Calculated properties

## BaIrPdIn2 (space group P4/nmm), neutral Ir interstitial, 30-atom cell, from the pure elements
r2SCAN+rVV10 results
formation enthalpy: 1.08 eV

## Ir2La6NiPt (space group R3), neutral H interstitial (H_i), 30-atom cell, from the pure elements
r2SCAN+rVV10 results
formation enthalpy: -0.77 eV